[rev-vdW-DF2] CH3C(CH3)O on Al-terminated gamma-TiAl(110) (remark: this method missed its lab check on binding energies): harmonic free energy of adsorption at 10 Pa (200 °C) = -0.15 eV, harmonic free energy of adsorption at 10 Pa (300 °C) = 0.15 eV, harmonic free energy of adsorption at 10 Pa (400 °C) = 0.44 eV
[r2SCAN+rVV10//rev-vdW-DF2] cyclo[CH2CH2CH2CH2CH2] adsorbed on N-terminated ε-TaN(10-11) (remark: the same calculation in rev-vdW-DF2 missed its lab check on binding energies): harmonic free energy of adsorption at 10 Pa (200 °C) = 0.30 eV, harmonic free energy of adsorption at 10 Pa (300 °C) = 0.54 eV, harmonic free energy of adsorption at 10 Pa (400 °C) = 0.79 eV
[optB88-vdW//rev-vdW-DF2] SiH3Br adsorbed on Si-terminated Mo5Si3(110) (remark: the same calculation in rev-vdW-DF2 missed its lab check on binding energies): harmonic free energy of adsorption at 10 Pa (200 °C) = -0.01 eV, harmonic free energy of adsorption at 10 Pa (300 °C) = 0.24 eV, harmonic free energy of adsorption at 10 Pa (400 °C) = 0.49 eV
[RPBE//rev-vdW-DF2] SiH3N(C(CH3)(NCH3))(CH3) on a (10-15)-oriented Ru surface (remark: the same calculation in rev-vdW-DF2 missed its lab check on binding energies): harmonic free energy of adsorption at 10 Pa (200 °C) = -0.91 eV, harmonic free energy of adsorption at 10 Pa (300 °C) = -0.56 eV, harmonic free energy of adsorption at 10 Pa (400 °C) = -0.22 eV
[r2SCAN+rVV10//rev-vdW-DF2] adsorbed CH3C(CH2)NH2 on Ni/Si-terminated NiSi(111) (remark: the same calculation in rev-vdW-DF2 missed its lab check on binding energies): harmonic free energy of adsorption at 10 Pa (200 °C) = -1.17 eV, harmonic free energy of adsorption at 10 Pa (300 °C) = -0.87 eV, harmonic free energy of adsorption at 10 Pa (400 °C) = -0.56 eV
[rev-vdW-DF2] HN(CH3)2 adspecies on the Si-terminated (011) surface of PtSi (cell axes b < a < c) (remark: this method missed its lab check on binding energies): harmonic free energy of adsorption at 10 Pa (200 °C) = -0.34 eV, harmonic free energy of adsorption at 10 Pa (300 °C) = -0.08 eV, harmonic free energy of adsorption at 10 Pa (400 °C) = 0.17 eV
[rev-vdW-DF2] CH2CCHCCH adsorbed on Mo(321) (remark: this method missed its lab check on binding energies): harmonic free energy of adsorption at 10 Pa (200 °C) = -4.45 eV, harmonic free energy of adsorption at 10 Pa (300 °C) = -4.13 eV, harmonic free energy of adsorption at 10 Pa (400 °C) = -3.82 eV
[rev-vdW-DF2] I atom adsorbed on the Al/Sc-terminated (111) surface of Al3Sc (remark: this method missed its lab check on binding energies): harmonic free energy of adsorption at 10 Pa (200 °C) = -2.08 eV, harmonic free energy of adsorption at 10 Pa (300 °C) = -1.88 eV, harmonic free energy of adsorption at 10 Pa (400 °C) = -1.68 eV
[optB88-vdW//rev-vdW-DF2] Al(EtCp) adsorbed on Al/Ni-terminated NiAl(110) (remark: the same calculation in rev-vdW-DF2 missed its lab check on binding energies): harmonic free energy of adsorption at 10 Pa (200 °C) = -1.13 eV, harmonic free energy of adsorption at 10 Pa (300 °C) = -0.85 eV, harmonic free energy of adsorption at 10 Pa (400 °C) = -0.57 eV
[rev-vdW-DF2] Al(Me-amd)(CH3)2 adsorbed on Al/Ir-terminated IrAl(110), Me-amd: N,N'-dimethylacetamidinate (remark: this method missed its lab check on binding energies): harmonic free energy of adsorption at 10 Pa (200 °C) = -0.23 eV, harmonic free energy of adsorption at 10 Pa (300 °C) = 0.12 eV, harmonic free energy of adsorption at 10 Pa (400 °C) = 0.46 eV
[RPBE//rev-vdW-DF2] PH3 on Ir(111) (remark: the same calculation in rev-vdW-DF2 missed its lab check on binding energies; some starts fell apart, so it may be short-lived): harmonic free energy of adsorption at 10 Pa (200 °C) = -0.13 eV, harmonic free energy of adsorption at 10 Pa (300 °C) = 0.09 eV, harmonic free energy of adsorption at 10 Pa (400 °C) = 0.31 eV
[r2SCAN+rVV10//rev-vdW-DF2] adsorbed CH3CHNCH3 on Al/Rh-terminated RhAl(110) (remark: the same calculation in rev-vdW-DF2 missed its lab check on binding energies): harmonic free energy of adsorption at 10 Pa (200 °C) = 0.12 eV, harmonic free energy of adsorption at 10 Pa (300 °C) = 0.41 eV, harmonic free energy of adsorption at 10 Pa (400 °C) = 0.69 eV
[rev-vdW-DF2] AlH2Cp adsorbed on Al-terminated Al3Ti(110) (remark: this method missed its lab check on binding energies): harmonic free energy of adsorption at 10 Pa (200 °C) = -0.86 eV, harmonic free energy of adsorption at 10 Pa (300 °C) = -0.58 eV, harmonic free energy of adsorption at 10 Pa (400 °C) = -0.30 eV
[r2SCAN+rVV10//rev-vdW-DF2] cyclo-[C(CHCH3)CHCHCHCH] on Si-terminated CoSi2(111) (remark: the same calculation in rev-vdW-DF2 missed its lab check on binding energies): harmonic free energy of adsorption at 10 Pa (200 °C) = -0.61 eV, harmonic free energy of adsorption at 10 Pa (300 °C) = -0.31 eV, harmonic free energy of adsorption at 10 Pa (400 °C) = -0.02 eV
[optB88-vdW//rev-vdW-DF2] BHF2 adsorbed on W(110) (remark: the same calculation in rev-vdW-DF2 missed its lab check on binding energies): harmonic free energy of adsorption at 10 Pa (200 °C) = 0.08 eV, harmonic free energy of adsorption at 10 Pa (300 °C) = 0.34 eV, harmonic free energy of adsorption at 10 Pa (400 °C) = 0.59 eV
[optB88-vdW//rev-vdW-DF2] CH3C(O)NCH2 on Ni(111) (remark: the same calculation in rev-vdW-DF2 missed its lab check on binding energies): harmonic free energy of adsorption at 10 Pa (200 °C) = -0.71 eV, harmonic free energy of adsorption at 10 Pa (300 °C) = -0.41 eV, harmonic free energy of adsorption at 10 Pa (400 °C) = -0.11 eV
[r2SCAN+rVV10//rev-vdW-DF2] adsorbed CH3NHCHCH2 on Co/Si-terminated CoSi(100) (remark: the same calculation in rev-vdW-DF2 missed its lab check on binding energies; the slab's lower magnetic state isn't used): harmonic free energy of adsorption at 10 Pa (200 °C) = -0.58 eV, harmonic free energy of adsorption at 10 Pa (300 °C) = -0.29 eV, harmonic free energy of adsorption at 10 Pa (400 °C) = -0.01 eV
[optB88-vdW//rev-vdW-DF2] IrI3 adspecies on the Si-terminated (011) surface of IrSi (cell axes b < a < c) (remark: the same calculation in rev-vdW-DF2 missed its lab check on binding energies): harmonic free energy of adsorption at 10 Pa (200 °C) = -3.64 eV, harmonic free energy of adsorption at 10 Pa (300 °C) = -3.34 eV, harmonic free energy of adsorption at 10 Pa (400 °C) = -3.04 eV
[r2SCAN+rVV10//rev-vdW-DF2] cyclo[CH2CH2CH2CH2CHCH] adsorbed on Si-terminated C49-TiSi2(021) (axes a < c < b) (remark: the same calculation in rev-vdW-DF2 missed its lab check on binding energies): harmonic free energy of adsorption at 10 Pa (200 °C) = -0.01 eV, harmonic free energy of adsorption at 10 Pa (300 °C) = 0.27 eV, harmonic free energy of adsorption at 10 Pa (400 °C) = 0.55 eV
[rev-vdW-DF2] PH3 on Cu(111) (remark: this method missed its lab check on binding energies): harmonic free energy of adsorption at 10 Pa (200 °C) = 0.31 eV, harmonic free energy of adsorption at 10 Pa (300 °C) = 0.52 eV, harmonic free energy of adsorption at 10 Pa (400 °C) = 0.73 eV
[optB88-vdW//rev-vdW-DF2] CH3CCH adsorbed on Ni-terminated δ-Ni2Si(100) (axes b < a < c) (remark: the same calculation in rev-vdW-DF2 missed its lab check on binding energies): harmonic free energy of adsorption at 10 Pa (200 °C) = -0.59 eV, harmonic free energy of adsorption at 10 Pa (300 °C) = -0.32 eV, harmonic free energy of adsorption at 10 Pa (400 °C) = -0.06 eV
[r2SCAN+rVV10//rev-vdW-DF2] SiF2 on CsCl-structured RuSi(110), mixed Ru/Si termination (remark: the same calculation in rev-vdW-DF2 missed its lab check on binding energies): harmonic free energy of adsorption at 10 Pa (200 °C) = -1.44 eV, harmonic free energy of adsorption at 10 Pa (300 °C) = -1.19 eV, harmonic free energy of adsorption at 10 Pa (400 °C) = -0.94 eV
[RPBE//rev-vdW-DF2] CH3N(CH3)CH2C(CH3)O on Al-terminated θ-CuAl2(001) (remark: the same calculation in rev-vdW-DF2 missed its lab check on binding energies): harmonic free energy of adsorption at 10 Pa (200 °C) = 0.23 eV, harmonic free energy of adsorption at 10 Pa (300 °C) = 0.56 eV, harmonic free energy of adsorption at 10 Pa (400 °C) = 0.88 eV
[rev-vdW-DF2] SiCl3CH3* on the Si-terminated hexagonal MoSi2(10-11) surface (remark: this method missed its lab check on binding energies): harmonic free energy of adsorption at 10 Pa (200 °C) = 0.74 eV, harmonic free energy of adsorption at 10 Pa (300 °C) = 0.98 eV, harmonic free energy of adsorption at 10 Pa (400 °C) = 1.21 eV
[rev-vdW-DF2] atomic Cl adsorbed on Sc/Si-terminated ScSi(010) (axes c < a < b) (remark: this method missed its lab check on binding energies; the program warned about an electronic state): harmonic free energy of adsorption at 10 Pa (200 °C) = -3.85 eV, harmonic free energy of adsorption at 10 Pa (300 °C) = -3.65 eV, harmonic free energy of adsorption at 10 Pa (400 °C) = -3.45 eV
[optB88-vdW//rev-vdW-DF2] SiCl3F/NiSi2(111) (Si-terminated) (remark: the same calculation in rev-vdW-DF2 missed its lab check on binding energies): harmonic free energy of adsorption at 10 Pa (200 °C) = 0.71 eV, harmonic free energy of adsorption at 10 Pa (300 °C) = 0.95 eV, harmonic free energy of adsorption at 10 Pa (400 °C) = 1.18 eV
[optB88-vdW//rev-vdW-DF2] Al(hfac)(CH3)2 adsorbed on Rh(111), hfac: hexafluoroacetylacetonate (remark: the same calculation in rev-vdW-DF2 missed its lab check on binding energies; a bond is so stretched that an adsorbate may be little more than its pieces; some starts fell apart, so it may be short-lived): harmonic free energy of adsorption at 10 Pa (200 °C) = -0.98 eV, harmonic free energy of adsorption at 10 Pa (300 °C) = -0.64 eV, harmonic free energy of adsorption at 10 Pa (400 °C) = -0.30 eV
[r2SCAN+rVV10//rev-vdW-DF2] Co(iPr-amd)2 adsorbed on Co(0001), iPr-amd: N,N'-diisopropylacetamidinate (remark: the same calculation in rev-vdW-DF2 missed its lab check on binding energies; may be bound too weakly, as this method favours another spin): harmonic free energy of adsorption at 10 Pa (200 °C) = -1.44 eV, harmonic free energy of adsorption at 10 Pa (300 °C) = -1.08 eV, harmonic free energy of adsorption at 10 Pa (400 °C) = -0.72 eV
[rev-vdW-DF2] Al(C2H5)2(CH3) adsorbed on Al-terminated Al3Ta(110) (remark: this method missed its lab check on binding energies): harmonic free energy of adsorption at 10 Pa (200 °C) = 0.20 eV, harmonic free energy of adsorption at 10 Pa (300 °C) = 0.52 eV, harmonic free energy of adsorption at 10 Pa (400 °C) = 0.83 eV
[RPBE//rev-vdW-DF2] adsorbed TiF3 on N/Ti-terminated TiN(100) (remark: the same calculation in rev-vdW-DF2 missed its lab check on binding energies): harmonic free energy of adsorption at 10 Pa (200 °C) = -0.09 eV, harmonic free energy of adsorption at 10 Pa (300 °C) = 0.19 eV, harmonic free energy of adsorption at 10 Pa (400 °C) = 0.46 eV
[rev-vdW-DF2] adsorbed WBr3 on Si-terminated tetragonal WSi2(112) (remark: this method missed its lab check on binding energies): harmonic free energy of adsorption at 10 Pa (200 °C) = -4.18 eV, harmonic free energy of adsorption at 10 Pa (300 °C) = -3.88 eV, harmonic free energy of adsorption at 10 Pa (400 °C) = -3.59 eV
[rev-vdW-DF2] atomic Cl adsorbed on Si-terminated ZrSi2(021) (axes c < a < b) (remark: this method missed its lab check on binding energies): harmonic free energy of adsorption at 10 Pa (200 °C) = -2.94 eV, harmonic free energy of adsorption at 10 Pa (300 °C) = -2.73 eV, harmonic free energy of adsorption at 10 Pa (400 °C) = -2.52 eV